- Ge2Te3 (P-31m), sheet, 1 layer: r2SCAN+rVV10 density of electronic states g(E) within roughly 0.2 eV on either side of the Fermi level 0.465 states/eV per atom
- (100)-oriented Ag7Cu2 surface (C2/m), slab thickness = 8.6 Å: DFT-PBEsol density of electronic states g(E) within roughly 0.2 eV on either side of the Fermi level 0.282 states/eV per atom
- palladium trifluoride (PdF3) (P321), (10-10) slab, slab thickness = 15.6 Å: hybrid DFT (HSE06) density of electronic states g(E) within roughly 0.2 eV on either side of the Fermi level 0.203 states/eV per atom
- Cu3Nb2O8 (P-1), (010) surface, 9.6 Å film: DFT (r2SCAN) (remark: not the ground state) density of electronic states g(E) within roughly 0.2 eV on either side of the Fermi level 0.351 states/eV per atom, spin polarization ratio near the Fermi energy -88.15 %, highest spin magnetic moment among all atomic sites 0.712 μ_B